First-principles data

We ran r2SCAN meta-GGA on a neutral Cu-on-Pd antisite in La5PdCu2 (space group Fmmm) (32-atom cell) and found that its average outward relaxation of the first-neighbor shell around the defect is -0.012 Å and its maximum change in position of a host atom is 0.145 Å. When a Pd(Sc) (q = 0) center (4-fold site) in Sc6PdSi2 (space group P31m, no. 157) (27 atoms per supercell) is calculated with r2SCAN meta-GGA, the average outward relaxation of the first-neighbor shell around the defect is 0.037 Å and the maximum change in position of a host atom is 0.323 Å. We ran HSE06 hybrid DFT on a V(S) (q = 0) center (site 2 of 2) in Zn7S3Te4 (space group Imm2, no. 44) (28 atoms per supercell) and found that its average outward relaxation of the first-neighbor shell around the defect is -0.013 Å and its maximum change in position of a host atom is 0.561 Å. We ran r2SCAN meta-GGA on a V(Pd) (q = 0) center (site 1 of 4) in Sc2HfPd9 (space group P4/mmm, no. 123) (24 atoms per supercell) and found that its average outward relaxation of the first-neighbor shell around the defect is -0.038 Å and its maximum change in position of a host atom is 0.060 Å. We ran r2SCAN meta-GGA on a V(Si) (q = 0) center (site 1 of 2) in ordered Sn0.6Si0.4 (space group Imma, no. 74) (30 atoms per supercell) (remark: doubtful: a label or description may not fit the structure that was computed) and found that its average outward relaxation of the first-neighbor shell around the defect is -0.499 Å. When a neutral Te-on-Pb antisite (next to 1 S, 3 Se and 2 Te) in Pb4SSe2Te (space group P2/m) (32-atom cell) is calculated with r2SCAN meta-GGA, the average outward relaxation of the first-neighbor shell around the defect is 0.021 Å and the maximum change in position of a host atom is 0.422 Å. We ran r2SCAN meta-GGA on a V(W) (q = 0) center in WNi2 (space group Immm, no. 71) (27 atoms per supercell) and found that its average outward relaxation of the first-neighbor shell around the defect is -0.037 Å and its maximum change in position of a host atom is 0.194 Å. We ran r2SCAN meta-GGA on a V(In) (q = 0) center in ordered InTe0.5Se0.5 (space group R-3m, no. 166) (28 atoms per supercell) and found that its average outward relaxation of the first-neighbor shell around the defect is 0.047 Å and its maximum change in position of a host atom is 0.141 Å.